crystal, symmetry, method, D(EF) [per eV per atom]
Pt5In, C2/m, r2SCAN, 0.96